Calculated properties

When hcp Mo is calculated with r²SCAN (remark: doubtful: it includes the strain energy of another functional's geometry), the energy relative to bcc is 508.4 meV atom⁻¹. When AlYSc$_2$O$_6$ (P$\bar{6}$m2, no. 187) is calculated with SevenNet-l3i5+D3(BJ) (machine-learned potential), the c$_{44}$ is 66.76 GPa, the Voigt-Reuss-Hill Poisson ratio ν$_{VRH}$ is 0.356, the v$_L$ (polycrystal) is 7.626 km s⁻¹, the transverse sound velocity v$_t$ of the polycrystalline aggregate is 3.607 km s⁻¹ and the θ$_D$ from elastic constants is 522.6 K. We ran GGA-PBEsol on a free-standing 2D crystal of ZrTiPTe$_2$ (+1.2% uniaxial strain in its plane, at right angles to a shortest lattice vector) and found that its ⟨d$_{NN}$⟩ is 2.637 Å, its z$_{max}$ − z$_{min}$ of the atomic positions is 6.432 Å, its shortest bond length from Ti to its first coordination sphere is 2.476 Å, its longest Ti–X distance (X = first-shell neighbor) is 2.786 Å and its in-plane transverse strain is -0.326 %. We ran PET-OMat-S (machine-learned potential) on Ga$_2$In$_3$Sb$_4$As (Imm2, no. 44) (remark: without LO-TO splitting) and found that its highest phonon wavenumber at q = 0 (without LO–TO splitting) is 207 cm^-1.